First-principles data

| Formula | Symmetry | Case | Method | Remark | Result |
|---|---|---|---|---|---|
| wurtzite AlN | P63mc | Re on Al's site, net spin 1 μB at charge +3 and 2 μB at charge +2 | r²SCAN | such values missed their lab check | E_rel (q = +3, from the q = +2 geometry) 0.66 eV; Huang–Rhys factor S for relaxation in charge state +3 from the geometry of charge state +2 9.4; effective mode energy in charge state +3, one-dimensional +3/+2 configuration coordinate 60 meV; E_rel (q = +2, from the q = +3 geometry) 0.70 eV; Huang–Rhys factor S for relaxation in charge state +2 from the geometry of charge state +3 9.9; effective mode energy in charge state +2, one-dimensional +3/+2 configuration coordinate 61 meV |
| CaF2 | Fm-3m | Y on Ca's site, net spin 1 μB at charge 0 and 0 μB at charge -1, in a metastable form at charge 0 | DD-r²SCAN | one charge is never the lowest (negative U); a lower electronic state was found; such values missed their lab check | E_rel (q = 0, from the q = -1 geometry) 1.48 eV; Huang–Rhys factor S for relaxation in charge state 0 from the geometry of charge state -1 38; effective mode energy in charge state 0, one-dimensional 0/-1 configuration coordinate 32 meV; E_rel (q = -1, from the q = 0 geometry) 1.45 eV; Huang–Rhys factor S for relaxation in charge state -1 from the geometry of charge state 0 37; effective mode energy in charge state -1, one-dimensional 0/-1 configuration coordinate 33 meV |
| 4H-SiC | - | Al_{Si}–V_{C} pair, at the h site of C and the k site of Si, spin moment 1 μB in charge state 0 and 0 μB in charge state -1 | r²SCAN | the spin is unsure; such values missed their lab check | E_rel (q = 0, from the q = -1 geometry) 0.55 eV; Huang–Rhys factor S for relaxation in charge state 0 from the geometry of charge state -1 13; effective mode energy in charge state 0, one-dimensional 0/-1 configuration coordinate 37 meV; E_rel (q = -1, from the q = 0 geometry) 0.44 eV; Huang–Rhys factor S for relaxation in charge state -1 from the geometry of charge state 0 10; effective mode energy in charge state -1, one-dimensional 0/-1 configuration coordinate 37 meV |
| diamond cubic Si | Fd-3m | As on Si's site next to Sb on Si's site, net spin 0 μB at charge +2 and 1 μB at charge +1 | HISS | the pair isn't bound at some charges; such values missed their lab check | E_rel (q = +2, from the q = +1 geometry) 0.15 eV; Huang–Rhys factor S for relaxation in charge state +2 from the geometry of charge state +1 5.6; effective mode energy in charge state +2, one-dimensional +2/+1 configuration coordinate 26 meV; E_rel (q = +1, from the q = +2 geometry) 0.07 eV; Huang–Rhys factor S for relaxation in charge state +1 from the geometry of charge state +2 3.9; effective mode energy in charge state +1, one-dimensional +2/+1 configuration coordinate 19 meV |